{"formula": "wurtzite AlN", "sg": "P63mc", "case": "complex formed by a titanium dopant on an aluminum site and a zirconium dopant on an aluminum site (Ti_Al–Zr_Al), charge 0, spin 1, about Cs symmetry, nucleus: Al with 4 N at 1.88 to 1.91 Å, 3.02 Å from the atom with the most spin, mean of 2 alike", "xc": "r²SCAN on HSE06 geometries", "remark": "the ground state is unsure; the isotropic part lacks core polarization", "²⁷Al isotropic hyperfine coupling constant [MHz]": 5.04, "²⁷Al dipolar hyperfine coupling b (A∥ = a_iso + 2b) [MHz]": 0.50}
{"formula": "alpha-Al2O3", "case": "complex formed by a fluorine dopant on an oxygen site and a nitrogen dopant on an oxygen site (F_O–N_O), charge +1, spin 1/2, about C1 symmetry, nucleus: Al with 4 O at 1.78 to 1.94 Å and 1 N at 1.88 Å, 1.88 Å from the atom with the most spin", "xc": "DFT-HSE06", "remark": "the isotropic part lacks core polarization", "²⁷Al isotropic hyperfine coupling constant [MHz]": -28.5, "²⁷Al dipolar hyperfine coupling b (A∥ = a_iso + 2b) [MHz]": 1.38}